cubic BeLiSb (F4̄3m, No. 216)
functional: HSE06 hybrid DFT
static permittivity: 14.2

rhombohedral BeH₃Na (R3̄c, No. 167)
functional: HSE06 hybrid DFT
static permittivity: 8.1

trigonal Hf₂S₆Ti (P3̄1m, No. 162)
functional: r2SCAN+rVV10
static permittivity: 40.4

tetragonal INZr (I4̄m2, No. 119)
functional: r2SCAN+rVV10
static permittivity: 15.0